Compound  Case  Method  Remark  Energy of the final state relative to the neutral site alone and HF in the gas [eV]
a regular Al-O bond near the interface of amorphous Al2O3 on SnO(001)  0.4 Å into the amorphous Al2O3 from interface 1, total charge 0, reaction: Al-O + HF → Al-F + H-O  HSE06+D3(BJ)  one path at one site in one model; the bonds that change differ from those named; an end point may not be fully relaxed; may include a change elsewhere in the stack; not checked against measurements  -1.03